Simulation summary

Task: estimate the DFT-PBEsol result for a LaYBi(100) slab (P4/nmm) (d_slab = 6.9 Å).
Answer: γ_surf 1.01 J/m^2

Task: estimate the DFT-r2SCAN result for a substitutional rhenium impurity at the lutetium site (ReLu) in M-type LuTaO₄ (dopant: Re, 12.5%) (remark: doubtful: the result may have an error that comes from the set-up or the analysis).
Answer: largest atomic spin magnetic moment 1.210 Bohr magnetons

Task: estimate the PBEsol+D3(BJ) result for MgGa₂ (I4/mmm) (remark: doubtful: it includes the strain energy of another functional's geometry).
Answer: heat of formation -0.10 eV atom⁻¹
When MgGa2 (phase not stated) is measured, the formation enthalpy is -0.11815 eV/atom (referred to solid Mg and solid Ga).

Task: estimate the r²SCAN+rVV10+SOC result for a MgCdHgS₃(010) slab (Imm2) (d_slab = 4.1 Å).
Answer: theoretical E_g 2.22 eV

Task: estimate the DFT-PBEsol result for Hf₆MnZn₅ (Immm).
Answer: minimum optical phonon frequency ω_min at the Γ point (imaginary modes negative) 50.59 1/cm

Q: What does DFT (LDA) give for a substitutional phosphorus impurity at the nitrogen site (PN) (next to 6 Nb) in ZrNb₃N₄ (P-6m2) (1 in every 16 substituted)?
A: The near-Fermi-level density of states (DOS, window half-width ≈ 0.4 eV) is 0.300 states/eV per atom.

Q: What does DFT-HSE06 give for a substitutional germanium impurity at the phosphorus site (GeP) in KZnP (P6₃/mmc) (1 in every 8 substituted)?
A: The theoretical highest occupied to lowest unoccupied eigenvalue gap is 0.000 eV.

Q: What does r²SCAN+D3(BJ) give for a substitutional arsenic impurity at the sulfur site (As_S) (site 4 of 4) in VSn₃S₄Te₄ (P3m1) (1 in every 12 substituted) (remark: doubtful: it includes the strain energy of another functional's geometry)?
A: The energy of substitution is 1.64 eV.